amorphous silicon barium oxynitride (Si<sub>0.65</sub>Ba<sub>0.35</sub>O<sub>1.023</sub>N<sub>0.418</sub>) was studied in r2SCAN+rVV10 (remark: a learned potential made the glass), where its density equals 3.948 g/cm³, its Young's modulus equals 71.8 GPa, its mean coordination of the cations equals 5.21, its mean bond length equals 2.258 Å and its formation energy equals -2.56 eV/atom.

Within r2SCAN+rVV10, amorphous silicon yttrium aluminum oxynitride (Si<sub>0.39</sub>Y<sub>0.36</sub>Al<sub>0.25</sub>O<sub>1.233</sub>N<sub>0.308</sub>) (remark: a learned potential made the glass) is found to have a density of 3.810 g/cm³, a Young's modulus of 124 GPa, a mean coordination of the cations of 4.98, a mean bond length of 2.013 Å and a formation energy of -2.96 eV/atom.

Within r²SCAN, amorphous Fe<sub>0.69</sub>Ni<sub>0.21</sub>Nb<sub>0.1</sub> alloy (remark: a learned potential made the glass) is found to have a density of 8.073 g/cm³, a mean coordination of 12.6, a mean bond length of 2.612 Å and a formation energy of 0.0866 eV/atom.

amorphous Ni<sub>0.67</sub>Y<sub>0.23</sub>W<sub>0.1</sub> alloy was studied in r²SCAN (remark: a learned potential made the glass), where its density equals 8.573 g/cm³, its mean coordination equals 11.6, its mean bond length equals 2.737 Å and its formation energy equals -0.129 eV/atom.

Within r2SCAN+rVV10, a-Te<sub>0.63</sub>Sb<sub>0.37</sub> (remark: a learned potential made the glass) is found to have a density of 5.899 g/cm³, a Young's modulus of 21.8 GPa, a mean coordination of 2.64, a mean bond length of 2.899 Å and a formation energy of 0.00206 eV/atom.

Within r2SCAN+rVV10, amorphous Hf58Si30Zr12 oxynitride with 43% N (remark: a learned potential made the glass) is found to have a density of 7.612 g/cm³, a Young's modulus of 154 GPa, a mean coordination of the cations of 5.50, a mean bond length of 2.046 Å and a formation energy of -2.60 eV/atom.

Within r²SCAN, amorphous Mo<sub>0.51</sub>Ti<sub>0.37</sub>Co<sub>0.12</sub> alloy (remark: a learned potential made the glass) is found to have a density of 7.841 g/cm³, a mean coordination of 12.9, a mean bond length of 2.846 Å and a formation energy of 0.107 eV/atom.

Within r2SCAN+rVV10, amorphous Ta49Al36Ge15 oxide (remark: a learned potential made the glass) is found to have a density of 5.864 g/cm³, a Young's modulus of 98.1 GPa, a mean coordination of the cations of 5.00, a mean bond length of 1.886 Å and a formation energy of -2.87 eV/atom.

amorphous In92W8 oxide was studied in r2SCAN+rVV10 (remark: a learned potential made the glass), where its density equals 7.019 g/cm³, its Young's modulus equals 107 GPa, its mean coordination of the cations equals 5.71, its mean bond length equals 2.143 Å and its formation energy equals -1.85 eV/atom.

a-Si<sub>0.64</sub>Al<sub>0.36</sub>O<sub>1.82</sub> was studied in r2SCAN+rVV10 (remark: a learned potential made the glass), where its density equals 2.393 g/cm³, its Young's modulus equals 79.6 GPa, its mean coordination of the cations equals 4.05, its mean bond length equals 1.673 Å and its formation energy equals -3.00 eV/atom.

a-YAlO<sub>x</sub> (Y:Al = 59:41) was studied in r2SCAN+rVV10 (remark: a learned potential made the glass), where its density equals 4.447 g/cm³, its Young's modulus equals 125 GPa, its mean coordination of the cations equals 5.55, its mean bond length equals 2.138 Å and its formation energy equals -3.60 eV/atom.

amorphous Hf73Y20Al7 oxide was studied in r2SCAN+rVV10 (remark: a learned potential made the glass), where its density equals 8.328 g/cm³, its Young's modulus equals 153 GPa, its mean coordination of the cations equals 6.32, its mean bond length equals 2.135 Å and its formation energy equals -3.74 eV/atom.